DFT results

When ScAuSn (P-6m2, #187) is calculated with revTPSS (remark: doubtful: it includes the strain energy of another functional's geometry), the ΔE (vs. P-62m phase) is -13.15 meV atom⁻¹. We ran RPA@r2SCAN on HfIrSn (F-43m, #216) and found that its ΔE (vs. P-62m phase) is 24.37 meV atom⁻¹.